β-Si<sub>3</sub>N<sub>4</sub>(0001) surface with 6.0 NH<sub>2</sub>/nm² and 6.0 NH/nm², reaction N-H* + SiMe3(NMe2) → N-SiMe3* + HNMe2 (first ligand exchange), surface cell area 1.50 nm²
functional: rev-vdW-DF2//r²SCAN+rVV10
remark: r2SCAN+rVV10 missed its lab check on barriers
activation barrier (from the adsorbed state): 1.57 eV
transition-state energy (relative to the separated reactants): 1.11 eV
reverse barrier (from the adsorbed products): 1.73 eV
overall barrier (largest rise from any state to a later one, desorption included): 1.57 eV